DFT results

At the PBEsol level, AlSiCN (space group P3m1) (+2.4% biaxial strain in the (0001) plane, other dimensions held) (remark: without LO-TO splitting) shows a highest optical phonon frequency at Γ of 739 1/cm.